DFT results

Ti2NiAl5 (space group P2) (at 16 GPa) was studied in EAM (force field), where its mean atomic volume equals 14.3 Å3/atom. Ga1 In1 N2 (space group P3m1, No. 156) was studied in PET-OMat-S (machine-learned potential), where its mean atomic volume equals 13.9 Å3/atom. Mg1 O3 Zn2 (space group C2/m, No. 12) (+0.8% uniaxial strain along [100]) was studied in rigid-ion Morse (force field), where its mean atomic volume equals 9.2 Å3/atom. Within PET-OMat-S (machine-learned potential), L12 Pt3Al is found to have a mean atomic volume of 15.0 Å3/atom.